Computed values

r²SCAN run on Pt9InSn2 intermetallic [P4/mmm], Al-for-Pt substitution (Al_{Pt}) (site 3 of 4), substituted fraction x = 1/36 finished: lattice parameter a = 4.035 Å, unit-cell edge length c = 11.98 Å, mean dopant-site bond length (CN = 12) = 2.802 Å, ΔV/V (per-atom volumes) = 0.086 %
r²SCAN run on trirutile-type nickel tantalate, Zn-for-Ta substitution (Zn_{Ta}), substituted fraction x = 1/8 finished: lattice parameter a = 4.684 Å, unit-cell edge length c = 9.038 Å, mean dopant-site bond length (CN = 6) = 2.086 Å, ΔV/V (per-atom volumes) = -2.657 %
HSE run on Fr4O5Te [I4], Nb-for-Te substitution (Nb_{Te}), substituted fraction x = 1/4 finished: lattice parameter a = 9.108 Å, unit-cell edge length c = 6.246 Å, mean dopant-site bond length (CN = 5) = 1.931 Å, ΔV/V (per-atom volumes) = -0.078 %
r2SCAN+D3(BJ) run on ordered W0.25Mo0.75S0.75Se1.25 [Cm] finished: lattice parameter a = 26.26 Å, b = 3.252 Å, unit-cell edge length c = 5.626 Å
GGA-PBEsol run on TbNi4Au intermetallic [F-43m] finished: lattice parameter a = 6.846 Å; vs lab value: a = 7.074 Å (MgSnCu4 type, X-ray powder diffraction)
HSE run on SiO2 [I41/amd], N substituting for O (site 1 of 3), 6.25% N finished: lattice parameter a = 7.124 Å, unit-cell edge length c = 17.84 Å, mean dopant-site bond length (CN = 2) = 1.695 Å, ΔV/V (per-atom volumes) = 0.528 %
r²SCAN run on ordered CdS0.5Se0.5 [Pmm2] finished: lattice parameter a = 4.248 Å, b = 8.501 Å, unit-cell edge length c = 11.99 Å
r²SCAN run on beta-MoSi2 [P6222], V substituting for Si, 1 in 18 finished: lattice parameter a = 4.608 Å, unit-cell edge length c = 6.572 Å, mean dopant-site bond length (CN = 10) = 2.633 Å, ΔV/V (per-atom volumes) = 0.993 %
GGA-PBEsol run on Pt2Zn4AlSi (platinum zinc aluminum silicide), slab cut parallel to the (11-20) plane, film thickness ~10 Å, plane indexed on the ordered lattice finished: lattice parameter a = 7.234 Å, b = 7.971 Å, ⟨dNN⟩ = 2.487 Å, thickness excluding van der Waals radii = 8.640 Å
r²SCAN run on ordered Sn0.3125Ge0.4375Si0.25 [P3m1] finished: lattice parameter a = 4.160 Å, unit-cell edge length c = 27.44 Å
r²SCAN run on RhHg2 [P4/mmm], Mg substituting for Hg, 1 in 16 finished: lattice parameter a = 4.575 Å, unit-cell edge length c = 3.027 Å, mean dopant-site bond length (CN = 10) = 2.955 Å, ΔV/V (per-atom volumes) = -0.574 %
GGA-PBEsol run on Y6FeSb2 (yttrium iron antimonide) [P-62m], Sn-for-Sb substitution (Sn_{Sb}), x_Sn = 25% finished: lattice parameter a = 8.098 Å, unit-cell edge length c = 4.120 Å, mean dopant-site bond length (CN = 9) = 3.199 Å, ΔV/V (per-atom volumes) = 0.423 %
r²SCAN run on HfPdSi [P21/m] finished: lattice parameter a = 6.573 Å, b = 3.899 Å, unit-cell edge length c = 11.27 Å
r²SCAN run on Ti5Pd intermetallic [Cmmm], W-for-Ti substitution (W_{Ti}) (site 3 of 3), x_W = 10% finished: lattice parameter a = 4.403 Å, b = 13.33 Å, unit-cell edge length c = 3.326 Å, mean dopant-site bond length (CN = 14) = 2.948 Å, ΔV/V (per-atom volumes) = -1.177 %
r²SCAN run on Fe7Ir intermetallic [I4/mmm] finished: lattice parameter a = 4.119 Å, unit-cell edge length c = 11.54 Å, density = 9.886 g cm⁻³, ⟨dNN⟩ = 2.495 Å, smallest interatomic separation = 2.482 Å
r²SCAN run on AuIn2 intermetallic [Fm-3m], Y-for-In substitution (Y_{In}), substituted fraction x = 1/16 finished: lattice parameter a = 6.596 Å, mean dopant-site bond length (CN = 4) = 2.880 Å, ΔV/V (per-atom volumes) = 1.008 %
GGA-PBEsol run on In2Al5Sb7 (indium aluminum antimonide) [I-4m2] finished: lattice parameter a = 4.428 Å, unit-cell edge length c = 43.73 Å
GGA-PBEsol run on AgCu2O4 (silver copper oxide) [P-1], Cd-for-Cu substitution (Cd_{Cu}) (site 1 of 2), x_Cd = 25% finished: lattice parameter a = 4.948 Å, b = 3.409 Å, unit-cell edge length c = 5.222 Å, mean dopant-site bond length (CN = 4) = 2.148 Å, ΔV/V (per-atom volumes) = -1.221 %
r²SCAN run on Si2C [Cm], S substituting for C (site 1 of 4), 1 in 12 finished: lattice parameter a = 14.64 Å, b = 3.433 Å, unit-cell edge length c = 7.238 Å, mean dopant-site bond length (CN = 2) = 1.788 Å, ΔV/V (per-atom volumes) = 3.459 %
r²SCAN run on H3O6P2Rb [P-1], Si-for-P substitution (Si_{P}) (site 2 of 2), substituted fraction x = 1/4 finished: lattice parameter a = 7.291 Å, b = 7.393 Å, unit-cell edge length c = 7.565 Å, mean dopant-site bond length (CN = 3) = 1.597 Å, ΔV/V (per-atom volumes) = 0.895 %
GGA-PBEsol run on WFePt2 intermetallic [P4/mmm] finished: lattice parameter a = 2.718 Å, unit-cell edge length c = 7.737 Å
r²SCAN run on FeCo2PtNi4 [Pmmm] finished: lattice parameter a = 3.586 Å, b = 3.653 Å, unit-cell edge length c = 6.995 Å
r²SCAN run on Pd5Sn7 [I4mm], As substituting for Sn (site 2 of 3), 1 in 21 finished: lattice parameter a = 8.716 Å, unit-cell edge length c = 6.623 Å, mean dopant-site bond length (CN = 10) = 3.005 Å, ΔV/V (per-atom volumes) = -0.626 %
r²SCAN run on Nb4AlC3 [P63/mmc], Mg substituting for Al, 25% Mg finished: lattice parameter a = 3.145 Å, unit-cell edge length c = 24.48 Å, mean dopant-site bond length (CN = 12) = 3.119 Å, ΔV/V (per-atom volumes) = 1.077 %